Calculated properties

At the rev-vdW-DF2 level, Ge4STe3 (Pm) shows a theoretical band gap of 0.3 eV.
At the PBE0 level, Sc₄In₃GaN₈ (Pm) shows a theoretical band gap of 2.9 eV.